Simulation summary

When the aqueous [Ru(CH2N5)(OH)(H2O)4] complex (octahedral, singlet, ligand bound by 1 ring N; ligand, in any protonation state: 5-aminotetrazolate) is calculated with B3LYP-D4/C-PCM with no outer waters, the Ru–N(ring) bond length is 1.983 Å, the Ru–O(hydroxide) bond distance is 2.065 Å, the shortest Ru–O(water) distance is 2.156 Å and the d_max(Ru–OH2) is 2.212 Å.